Calculated properties

Calculations on AuPS2 (Cm) (+2.4% uniaxial strain along [001]) with PBEsol+D3(BJ) (remark: doubtful: the k-points may have missed a band edge, or a crossing of bands) yield a calculated E_gap of 0.25 eV. Measurements on Li3Bi (Fm-3m) find a band gap of 0.7 eV (thermal gap). With HSE06@PBE, we obtain for trilithium bismuthide (Li3Bi) (Immm) a calculated E_gap of 0.81 eV. With HSE06, we obtain for MnCoB (Ima2) a calculated E_gap of 0.00 eV. Measurements on SiSe2 (phase not stated) find a band gap of 2.4 eV. With DD-PBE0, we obtain for SiSe2 (P6322) a calculated E_gap of 1.08 eV. Calculations on ReMo2S4SeTe (Cm) with HSE06+D3(BJ) yield a calculated E_gap of 0.00 eV. With HISS, we obtain for Sc3Ir2Zn (P4/mmm) a calculated E_gap of 0.00 eV. With PBEsol, we obtain for Ba3SnS4 (Pmm2) (at 6 GPa) a calculated E_gap of 0.94 eV. Calculations on Rb2HfBr6 (I4/m) with HSE06 yield a calculated E_gap of 4.39 eV. Calculations on Ag4Si (Cmmm) with optPBE-vdW yield a calculated E_gap of 0.00 eV. With GW (G₀W₀@HSE06), we obtain for bismuth tungsten oxide (Bi2WO6) (Aea2) (-0.75% uniaxial strain along [010]) a calculated E_gap of 3.73 eV. Calculations on WRuNi2 (I-4m2) with WC yield a calculated E_gap of 0.00 eV. Calculations on W2Mo3N5 (P-6m2) with HSE12s yield a calculated E_gap of 0.00 eV.